Simulation summary

bare θ-TaN(0001), ending in Ta, surface Ta atom (bonded to H and 3 N, and to C of the adsorbate; level with the adsorbate-free surface's top heavy atom) beside reacted SiMe3(NMe2) (split into C4H12NSi (on Ta), CH2 (on Ta) and H (on Ta)), surface concentration Γ = 1.12 nm⁻²; r2SCAN+rVV10 (remark: the surface is metastable, as it has a lower form; other products may be lower); r(Ta-H) 1.99 angstrom; length of the shortest tantalum–nitrogen bond 2.24 angstrom; longest Ta-N bond distance 2.26 angstrom; Ta–C bond length to the adsorbate 2.17 angstrom